First-principles data

r2SCAN meta-GGA run on 180° polarization domain wall on (21-30) in wurtzite-structure CuBr, IDB* structure, kink-kink separation 2.5 cells, kink-mediated wall motion using the existing kinks, ε_biax = -3% (⊥ polar axis) (remark: not checked against measurements; the functionals may have ended in unlike forms of the wall; a lower form on the path isn't counted) finished: wall energy = -8.8 mJ/m²
HSE06 on r2SCAN+rVV10 geometries run on (010)-oriented 180° domain boundary in polar orthorhombic Hf0.833La0.083Ta0.083O2, space group Pca2_1, continuous tetragonal order, polar layers lined up across the wall, single disorder realization, 216 sites (remark: not checked against measurements) finished: wall energy = 250 mJ/m², mean DW motion barrier, flat wall, one step, O kept in its cation tetrahedron = 71 mJ/m²
LDA on r2SCAN+rVV10 geometries run on 180° domain wall on (11-20) in R3c LiTaO3, Y-wall, +3% biaxial strain in the plane normal to the polar axis (remark: not checked against measurements) finished: wall energy = 50.2 mJ/m², domain-wall migration barrier per unit area = 16.4 mJ/m²